With HSE06, we obtain for Mg3Ga8Al2Sn3P16 [Pmn21] a calculated smallest direct gap of 1.99 eV and a calculated band gap with SOC of 1.97 eV.